Calculated properties

We ran r2SCAN on an O atom (bonded to 2 In and 2 Ga; 3.09 Å from the defect) at an O vacancy (charge 0; the missing O was bonded to 1 Ga and 3 Zn; nearest metals Ga at 1.5 Å, Zn at 1.5 Å, Zn at 2.6 Å, Zn at 2.7 Å and Ga at 3.6 Å) in amorphous InGaZnO4 (remark: not checked against measurements; a learned potential made the glass; with the core hole its sign may differ) and found that its initial-state O 1s core-level binding energy shift relative to the O average in the defect-free film is -0.04 eV and its initial-state ΔBE(O 1s) vs. the same atom without the defect is -0.18 eV.